First-principles data

## Ga3Ge2IrSc3 (No. 189)
DFT (r2SCAN) results
shear modulus: 73.3 GPa
Young's modulus: 181 GPa
Poisson ratio: 0.23
density: 7.25 g/cm³
hydrostatic bulk modulus: 113 GPa
universal anisotropy index: 0.15

## CuNa3Se4Sn (No. 14)
r2SCAN+rVV10 results
shear modulus: 12.6 GPa
Young's modulus: 33.1 GPa
Poisson ratio: 0.31
density: 4.24 g/cm³
hydrostatic bulk modulus: 28.2 GPa
universal anisotropy index: 0.44
measured: CuNa3Se4Sn (phase not stated): density = 4.02 g/cm³ (calculated from X-ray cell, separate determination)

## AlS (No. 166)
r2SCAN+rVV10 results
shear modulus: 21.0 GPa
Young's modulus: 52.5 GPa
Poisson ratio: 0.25
density: 2.24 g/cm³
hydrostatic bulk modulus: 28.6 GPa
universal anisotropy index: 3.4

## GaPdZr6 (No. 200)
DFT (r2SCAN) results
shear modulus: 41.2 GPa
Young's modulus: 110 GPa
Poisson ratio: 0.33
density: 7.31 g/cm³
hydrostatic bulk modulus: 108 GPa
universal anisotropy index: 0.42

## BaIr3Zn2 (No. 191)
DFT (r2SCAN) results
shear modulus: 41.0 GPa
Young's modulus: 113 GPa
Poisson ratio: 0.37
density: 12.9 g/cm³
hydrostatic bulk modulus: 150 GPa
universal anisotropy index: 1.9

## InOY2Zr (No. 123)
DFT (r2SCAN) results
shear modulus: 48.3 GPa
Young's modulus: 124 GPa
Poisson ratio: 0.28
density: 6.42 g/cm³
hydrostatic bulk modulus: 91.4 GPa
universal anisotropy index: 0.24

## AgAu2Zn3 (No. 65)
DFT (r2SCAN) results
shear modulus: 23.2 GPa
Young's modulus: 65.5 GPa
Poisson ratio: 0.41
density: 12.4 g/cm³
hydrostatic bulk modulus: 123 GPa
universal anisotropy index: 11

## CoSn (No. 62)
DFT (r2SCAN) results
shear modulus: 51.4 GPa
Young's modulus: 132 GPa
Poisson ratio: 0.28
density: 8.70 g/cm³
hydrostatic bulk modulus: 92.9 GPa
universal anisotropy index: 3.5

## CuPtZn (No. 44)
DFT (r2SCAN) results
shear modulus: 49.6 GPa
Young's modulus: 136 GPa
Poisson ratio: 0.37
density: 13.3 g/cm³
hydrostatic bulk modulus: 177 GPa
universal anisotropy index: 1.7

## AuSnSr (No. 62)
DFT (r2SCAN) results
shear modulus: 31.6 GPa
Young's modulus: 79.8 GPa
Poisson ratio: 0.26
density: 8.43 g/cm³
hydrostatic bulk modulus: 53.0 GPa
universal anisotropy index: 0.31

## AgBi3Se5 (No. 12)
r2SCAN+rVV10 results
shear modulus: 18.2 GPa
Young's modulus: 48.1 GPa
Poisson ratio: 0.32
density: 7.61 g/cm³
hydrostatic bulk modulus: 44.3 GPa
universal anisotropy index: 0.98

## Ga2Ir7Sr3 (No. 166)
DFT (r2SCAN) results
shear modulus: 68.6 GPa
Young's modulus: 181 GPa
Poisson ratio: 0.32
density: 13.2 g/cm³
hydrostatic bulk modulus: 165 GPa
universal anisotropy index: 0.24